First-principles data

1. RuO2/o-Hf0.5Zr0.5O2/RuO2 stack in short circuit ((001)-oriented Pca2_1 film, O-terminated (100) electrodes), 8 cation planes thick, ordered alloy, rutile RuO2 strained to fit the film, abrupt single-domain model, polarization counted from cubic fluorite, at the interface that the polarization points away from: r2SCAN+rVV10 (remark: not checked against measurements; the film became distorted at an interface; the film reconstructed here) surface density of contacts between the film's Zr and the electrode's O 5.0 per nm², smallest interatomic separation between film-side Zr and electrode-side O 2.12 angstrom, mean contact distance between the film's zirconium and the electrode's oxygen atoms 2.33 angstrom, surface density of contacts between the film's Zr and the electrode's Ru 7.6 per nm², smallest interatomic separation between film-side Zr and electrode-side Ru 2.93 angstrom, mean contact distance between the film's zirconium and the electrode's ruthenium atoms 3.36 angstrom